First-principles data

interstitial O near the interface of amorphous HfO2 on monolayer WS2, 0.3 Å into the monolayer WS2 from interface 1, bonded to 3 Hf at charge +1, bonded to 3 Hf at charge -2 | HSE06+D3(BJ) (remark: one site in one model; one charge is only metastable; includes a wider rearrangement of the stack; the defect moves or rebonds away from this site; not converged with the cell's size; its depth differs with its charge; this method missed its lab check) | trap energy above the valence band of 1L WS2, 0/-1 transition: 2.45 eV | thermodynamic (0/-1) charge-state transition level below the CB minimum of single-layer WS2: -0.38 eV | (0/-1) charge transition level above the VBM of amorphous HfO2: 3.72 eV | trap level (0/-1) below E_C of a-HfO2: 1.83 eV